When Pb2Cu3PdO7 in P2/m is calculated with r²SCAN, the energy of formation is -0.8 eV per atom. When CsZnAlAs2 in I-4m2 (temperature: 300) is calculated with Boltzmann equation in r2SCAN, the mean lattice thermal conductivity at 300 K by the Boltzmann equation in r2SCAN is 3.04 W/(m K), the lattice thermal conductivity in its worst direction at 300 K by the Boltzmann equation in r2SCAN is 1.31 W/(m K), the ratio of the best direction's lattice thermal conductivity to the worst's at 300 K by the Boltzmann equation in r2SCAN is 2.98, the mean width of the phonons, as a share of their frequency, in r2SCAN at 300 K is 1.7 % and the share of the lattice thermal conductivity that is tunnelling between modes at 300 K by the Boltzmann equation in r2SCAN is 2.60 %.